Calculated properties

(111) surface of iridium with 25% of its fcc hollows occupied by oxygen in a 2×2 superstructure, Cl atom (bonded to Al, and to Ir of the surface) of intact adsorbed AlCl3, coverage 0.98 × 10¹⁴ cm⁻² by r2SCAN+rVV10 → bond length Cl-Al 2.26 Å, bond length Cl-Ir (to the surface) 2.44 Å, height above the adsorbate-free surface's top heavy atom 1.2 Å
dried amorphous SiO2 surface with strained, exposed Si and a free OH density of 1.4 nm⁻², Cl atom (bonded to Al; one of 3 alike) of intact adsorbed AlCl3, coverage 0.69 × 10¹⁴ cm⁻² by r2SCAN+rVV10 (remark: one small patch, and a learned potential made the glass; the surface is metastable, as it has a lower form; at best metastable, as a reacted form is lower) → bond length Cl-Al 2.11 Å, height above the adsorbate-free surface's top heavy atom -1.4 Å
bare Si(100), with buckled dimers (p(2×2)), Cl atom (bonded to Al) of intact adsorbed AlCl3, coverage 0.85 per nm² by r2SCAN+rVV10 → bond length Cl-Al 2.09 Å, height above the adsorbate-free surface's top heavy atom 3.8 Å
bare α-Al2O3 (0001) substrate, Cl atom (bonded to Al of the surface) of reacted Si2Cl6 (split into Cl5Si2 (on Al and O) and Cl (on Al)), coverage 0.73 × 10¹⁴ cm⁻² by r2SCAN+rVV10 (remark: other products may be lower) → bond length Cl-Al (to the surface) 2.17 Å, height above the adsorbate-free surface's top heavy atom 2.6 Å